First-principles data

optPBE-vdW gives monoclinic Hf2TiS4Se2 in C2/m, no. 12 (remark: doubtful: the gap is so narrow that the bands may be inverted) a directionally averaged hole effective mass (harmonic mean) of 0.220 mₑ.

DFT (r2SCAN) predicts that monoclinic Rb2InGaAs2O in Cm, no. 8 (remark: doubtful) has a directionally averaged hole effective mass (harmonic mean) of 0.406 mₑ.

LAK predicts that monoclinic SrCaTa2N2O4 in Pm, no. 6 (remark: doubtful) has a directionally averaged hole effective mass (harmonic mean) of 0.849 mₑ.

DFT-PBEsol gives monoclinic Ca3Y3As2PS3 in Cm, no. 8 (remark: doubtful: the gap is so narrow that the bands may be inverted) a directionally averaged hole effective mass (harmonic mean) of 0.364 mₑ.